When an isolated pair of neutral Pd and I atoms (lowest electronic state found, relative to the separate atoms) is calculated with scalar-relativistic r²SCAN (remark: not checked against measurements), the interaction energy (0.35 Å apart) is 9094.4 eV, the interaction energy (0.4 Å apart) is 6300.7 eV, the interaction energy (0.45 Å apart) is 4566.5 eV, the interaction energy (0.5 Å apart) is 3396.1 eV, the interaction energy (0.6 Å apart) is 1930.3 eV and the interaction energy (0.7 Å apart) is 1115.1 eV.
We ran PBEsol on HSE06 geometries on C on O's site next to a vacancy of O in bixbyite In2O3 (space group Ia-3) (charge +1, spin 1/2, about C1 symmetry, nucleus: In with 5 O at 2.12 to 2.23 Å and 1 C at 2.45 Å, 2.45 Å from the atom with the most spin) (remark: this charge is never the stable one) and found that its quadrupole coupling eQVzz/h of ¹¹⁵In is 85.0 MHz and its net spin on the atom (in its Voronoi cell) is 0.053 electrons.
When the electron-impact fragmentation of MoF2Cl2 gas into the cation MoF2Cl⁺ and the atomic anion Cl⁻ is calculated with CCSD(T)//ωB97X-D3(BJ) (remark: not checked against measurements), the thermochemical threshold energy at 0 K is 8.98 eV.
We ran ωB97X-D3(BJ) on gaseous CHCl2I (name: dichloroiodomethane) and found that its zero-point energy is 0.529 eV, its lowest harmonic wavenumber is 192 cm-1 and its highest harmonic wavenumber is 3208 cm-1.
We ran CCSD(T)//ωB97X-D3(BJ) on the gas-phase dissociative ionization e⁻ + MoCp(OH) → MoCp + OH⁺ + 2 e⁻ (remark: not checked against measurements; some of this molecule's thresholds have a large triples correction) and found that its thermochemical threshold energy at 0 K is 18.40 eV.
We ran ωB97M-V//ωB97X-D3(BJ) on the gas-phase dissociative electron attachment e⁻ + SnMe3I → SnMe3⁻ + I (remark: not checked against measurements) and found that its thermochemical threshold energy at 0 K is 1.43 eV.
When an In atom (bonded to 5 O; 3.89 Å from the defect) at an O vacancy holding one H (charge -1; as H on metal; the missing O was bonded to 1 In and 3 Zn; nearest metals Zn at 1.7 Å, In at 2.0 Å, Zn at 2.3 Å, Zn at 3.1 Å and Zn at 3.2 Å) in reduced-density amorphous InGaZnO4 (ρ = 4.75 g cm⁻³) is calculated with r2SCAN (remark: such values missed their lab check, which had only other elements; a learned potential made the glass; it may ionize in a larger cell; metals trap two of the electrons, and in HSE06 such forms are almost never as stable as charge +1), the quadrupole coupling C_Q of ¹¹⁵In is -106 MHz and the field-gradient asymmetry η is 0.63.
When an isolated Ir atom adsorbed at the B-type ledge of Ru(0001) (triangular microfacet geometry) is calculated with transition-state theory on PBEsol (remark: the same calculation in r2SCAN+rVV10 missed its lab check on barriers), the rate per path of hopping on the terrace (25 °C) is 85 s⁻¹, the rate per path of hopping on the terrace (100 °C) is 11000 s⁻¹, the rate per path of hopping on the terrace (250 °C) is 2.8e+06 s⁻¹ and the rate per path of hopping on the terrace (400 °C) is 6.1e+07 s⁻¹.
We ran harmonic transition-state theory on rev-vdW-DF2 on the reaction WCl6* + Si* → WCl5* + SiCl* on Si-terminated tetragonal WSi2(112) (remark: this method missed its lab check on barriers) and found that its log10 of the forward rate constant in s⁻¹ (200 °C, per site at unit coverages) is 4.7, its log10 of the forward rate constant in s⁻¹ (300 °C, per site at unit coverages) is 6.1, its log10 of the forward rate constant in s⁻¹ (400 °C, per site at unit coverages) is 7.1 and its log10 of the backward rate constant in s⁻¹ (300 °C, per site at unit coverages) is -1.9.
When an antiparallel bilayer of PtSe2 with its upper layer shifted 5/12 of the cell's long diagonal from AbC CbA stacking (at +2% biaxial strain, sites lettered from the bottom, anions in capitals, AbC AcB is at 1/3) is calculated with r²SCAN+rVV10 (remark: not checked against measurements), the energy relative to AbC AcB stacking is 16.29 meV per unit cell, the interlayer spacing between the facing atomic planes is 2.981 Å and the electrostatic potential step (vacuum above minus below) is 54.8 mV.
We ran r²SCAN with HSE06 band edges on Ti incorporated on the Hf sublattice in ordered Hf0.5Zr0.5O2 (space group #4) (ordered phase of the alloy) (remark: this method missed its lab check) and found that its lowest stable charge is -2 e.
We ran RPBE//rev-vdW-DF2 on SiHCl* → SiCl* + H* on the Si-terminated Mo3Si(110) surface (remark: the top lies below the separated reactants or products) and found that its activation barrier from the adsorbed reactant is 0.18 eV.
We ran HSE06 on missing O atom near the interface of amorphous Al2O3 with amorphous In3GaZn2O8 (mixed Al/Zn coordination (2 Al, 2 Zn), 0.4 Å inside a-Al2O3 from interface 2) (remark: one site in one model; a metastable level; this method missed its lab check) and found that its transition level above valence band of amorphous In3GaZn2O8 (+1/0) is 2.22 eV, its transition level below conduction band of amorphous In3GaZn2O8 (+1/0) is 0.04 eV, its transition level above valence band of amorphous Al2O3 (+1/0) is 2.72 eV and its transition level below conduction band of amorphous Al2O3 (+1/0) is 2.72 eV.
When single Li atom on free-standing graphene with a six-atom vacancy (one ring removed) whose 6 edge atoms are each terminated by one H (TS for passing through the sheet) is calculated with r²SCAN+rVV10, the distance from the sheet's mid-plane is 0.00 Å, the Bader charge of Li is 0.91 e, the shortest Li-H distance is 1.74 Å, the shortest Li-C distance is 2.25 Å and the deformation energy of the sheet is 0.86 eV.
When Ga6 Y1 (space group #125) (r2SCAN-optimized geometry) is calculated with PBEsol + Boltzmann transport with a constant relaxation time (remark: the same calculation in r2SCAN missed its lab check on Hall coefficients for a constant mean free path; so anisotropic that a polycrystal's value can lie far from the mean), the ordinary weak-field Hall coefficient at 295 K (negative if electron-like) (field along a) is -4.71 ×10⁻¹⁰ m³/C, the ordinary weak-field Hall coefficient at 295 K (negative if electron-like) (field along c) is -0.152 ×10⁻¹⁰ m³/C and the ordinary weak-field Hall coefficient at 295 K (negative if electron-like) (averaged over directions) is -3.19 ×10⁻¹⁰ m³/C.
When the gas-phase dissociation ZnEt(NHtBu)⁻ → ZnEt⁻ + NHtBu is calculated with ωB97M-V//ωB97X-D3(BJ) (remark: not checked against measurements; the ion is at best metastable), the dissociation energy at 0 K is 2.21 eV.
We ran r2SCAN on Te-alloyed polar Pca2₁ Hf0.5Zr0.5O2 with Te on 6.25% of cation sites (fully relaxed Hf15Zr15Te2O64 supercell, one special quasi-random structure) (remark: not checked against measurements) and found that its mean optical permittivity is 5.00.
When an O atom (neighbours Ga at 1.83 Å (which has 5 O), Ga at 1.83 Å (3 O), Zn at 1.90 Å (4 O); 2.94 Å from the defect) at an O vacancy (charge +1; the missing O was bonded to 3 Ga; nearest metals Ga at 1.7 Å, Ga at 1.8 Å, Ga at 1.9 Å, Zn at 3.5 Å and Zn at 3.5 Å) in amorphous In-Ga-Zn oxide (In:Ga:Zn = 1:3:2) is calculated with HSE06 on r²SCAN geometries (remark: a learned potential made the glass; this form is never the stable one in HSE06), the net s spin on the atom (in its PAW sphere) is 0.006 electrons and the net p spin on the atom (in its PAW sphere) is 0.047 electrons.
When a full inhibitor layer of butylphosphonic acid (bound by BuPO3H2 → PC4H10O3* + ½ H2) on clean Cu(111) surface (inhibitor coverage 5.4 nm⁻² (molecules), 1.48 nm² cell) is calculated with optB88-vdW//r²SCAN+rVV10 (remark: r2SCAN+rVV10 missed its lab check on layers' densities and losses), the mean reaction energy per molecule is -1.60 eV and the reaction energy of putting back the most weakly held molecule is -1.60 eV.
We ran B2GP-PLYP-D3(BJ)//ωB97X-D3(BJ) on the gas-phase dissociation AlF3(py) → AlF3 + pyridine (py: pyridine) (remark: not checked against measurements) and found that its bond dissociation energy at 0 K is 1.86 eV.
We ran r²SCAN-D4//ωB97X-D3(BJ) on gaseous TiCpCl (name: chloro(cyclopentadienyl)titanium) (remark: not checked against measurements) and found that its vertical ionization energy is 6.81 eV, its adiabatic ionization energy is 6.73 eV and its vertical electron affinity is 0.66 eV.
When a C atom (in C4H10AlO; bonded to 3 H and C; one of 2 alike) of reacted AlMe2(OiPr) (split into C4H10AlO (on O) and CH3 (on Si)) on amorphous SiO2 with a surface OH density of 4.1 nm⁻² (adsorbate coverage of 0.69 per nm²) is calculated with HSE06 ΔSCF on r²SCAN+rVV10 geometries (remark: its lab check passed, but had no case like this; one small patch, and a learned potential made the glass; the surface is metastable, as it has a lower form; other products may be lower), the core-level C 1s binding energy (from the vacuum level of the adsorbate-free surface, calibrated to one measured line) is 290.34 eV.
We ran TASK on r²SCAN geometries on Te-substituted Si3Ge (P-4m2, 4.17% of the Si sublattice, dopant concentration 1.5×10²¹ cm⁻³) (ordered alloy, periodic array of neutral dopants, site beside 2 Si and 2 Ge, at the undoped r2SCAN lattice, site symmetry mm2, no spin-orbit coupling) (remark: not checked against measurements; another form is close in energy, and other methods may prefer it) and found that its energy of the conduction valley at 0.33 of the way from Γ to Z relative to the band edge (undoped host) is 0.254 eV and its change on doping in the energy of the conduction valley at 0.33 of the way from Γ to Z relative to the band edge is -0.207 eV.
When the etch step F2(g) → F (on a further Si and a further Si) + F (on the site's neighbour Si), with the surface's Si-Si parted (the first reaction of F2 near the Si-Si back bond of (*Si)2(*SiH)SiH; biaxially strained by +2%) on H-terminated Si(100)-(2×1) (one H per dimer atom) (simulation cell of 1.23 nm²) is calculated with r²SCAN+rVV10 (remark: its k-points omit Γ, so the gap may be too wide), the highest occupied level of the slab (before the step, relative to vacuum) is -5.44 eV and the lowest unoccupied level of the slab (before the step, relative to vacuum) is -3.79 eV.
We ran LAK on r²SCAN geometries on a Zn atom (bonded to 5 O; 2.54 Å from the defect) at an O vacancy holding two H (charge +2; as one H on metal and a hydroxyl; the missing O was bonded to 1 In and 3 Zn; nearest metals Zn at 2.0 Å, Zn at 2.3 Å, Zn at 2.4 Å, In at 2.4 Å and Zn at 3.2 Å) in amorphous In-Zn oxide (In:Zn = 1:3) (remark: such values missed their lab check; a learned potential made the glass) and found that its quadrupole coupling C_Q of ⁶⁷Zn is 10.0 MHz.
When the 180° domain wall on (100) in tetragonal PbTiO3 (at +2% biaxial strain across the polar axis) is calculated with PBEsol (remark: not checked against measurements), the change in polarization across the wall is 168.2 μC/cm².
When Mg/Si co-substituted wurtzite GaN with cation-site fractions of 16.7% Mg and 16.7% Si (fully relaxed Ga32Mg8Si8N48 supercell, one special quasi-random structure) is calculated with r²SCAN+rVV10, the mean Bader charge of Ga is 1.66 e, the mean Bader charge of Mg is 1.70 e, the mean Bader charge of Si is 3.14 e and the mean Bader charge of N is -1.91 e.
We ran ωB97M-V/SMD//B3LYP-D4 with no outer waters on aqueous [TaOF(OH)4]²⁻ (octahedral, singlet) and found that its Wiberg bond order from Ta to F is 0.39, its Wiberg bond order from Ta to oxo is 1.57 and its Wiberg bond order from Ta to hydroxide is 0.65.
We ran PBE0-D3(BJ)//ωB97X-D3(BJ) on gaseous CoI⁻ (quartet, anion of: cobalt monoiodide) (remark: the doublet is spin-contaminated, so the true gap may differ much; a ground state's spin is unsure) and found that its electronic energy of the doublet relative to the quartet is 0.33 eV.
We ran RPBE on Ir (iridium) (space group #225) (under (001)[100] shear, all other stress components relaxed) and found that its true shear stress (at 1.4% shear strain) is 3.44 GPa, its true shear stress (at 3.5% shear strain) is 8.47 GPa, its true shear stress (at 7% shear strain) is 16.1 GPa and its true shear stress (at 10.5% shear strain) is 21.9 GPa.
When the bond scission of adsorbed SiBr2N(CH3)2 that gives N(CH3)2* and SiBr2* on the Si-terminated (10-12) surface of TaSi2 is calculated with r²SCAN+rVV10//rev-vdW-DF2 (remark: not checked against measurements), the reaction energy (each species adsorbed separately) is 0.29 eV.
We ran transition-state theory on ωB97M-V//r²SCAN+rVV10 on the reaction OH* + aniline → NHPh* + H2O on amorphous Si2N2O with 1.7 NH2, 3.4 OH and 3.4 NH per nm² (1.18 nm² cell, gas at 10 Pa) (remark: r2SCAN+rVV10 missed its lab check on sticking probabilities; its edge-sharing tetrahedra may be unusually reactive; one patch of a glass that a learned potential made; the slab has a lower form; with estimated vibrations) and found that its log10 of the rate constant of the reaction from the adsorbed state in s⁻¹ (250 °C) is -4.3.